Calculated properties

Q: What does hybrid DFT (HSE06) give for RbCdSbBr5Cl (P1)?
A: The computed band gap E$_g$ is 3.84 eV.

Q: What does HISS give for the indium gallium phosphide In$_4$GaP$_5$ (R3m, no. 160)?
A: The computed smallest direct gap is 1.636 eV.
As measured, Ga0.2In0.8P (alloy, F-43m) has a band gap of 1.54 eV (single crystal, 300 K, direct, absorption).

Q: What does optB88-vdW give for L12 Pt$_3$Sn (Pm$\bar{3}$m, no. 221)?
A: The near-Fermi-level density of states (DOS, window half-width ≈ 0.2 eV) is 0.309 states/eV per atom and the Fermi-surface average of v$_F$ is 2.919 10⁵ m/s.

Task: estimate the PBEsol+DMFT result for the Au-Ni-Ag-In compound AuNiAgIn (F222, no. 22).
Answer: maximum long-time d-shell magnetic moment in the paramagnetic phase 0.150 μ_B, largest instantaneous d-shell moment m$_{inst}$ 0.959 μ_B and mass enhancement factor 1.427

Task: estimate the DFT (PBEsol) result for the magnesium vanadium sulfide MgV$_2$S$_4$ (C2/m, no. 12).
Answer: lowest optical phonon frequency at Γ (imaginary shown as negative) 163.7 1/cm

Task: estimate the HISS+SOC result for B1 HfC (under biaxial strain of +2% in the (111) plane).
Answer: atomic volume 12.8 Å^3/atom

Task: estimate the AFQMC result for RbICl$_2$ (R$\bar{3}$m, no. 166).
Answer: cohesive energy E$_c$ 2.480 eV/atom

Q: What does HSE12s give for the Y-Pd-Au-Ag compound YPdAuAg (I$\bar{4}$m2, no. 119)?
A: The computed band gap E$_g$ is 0.00 eV.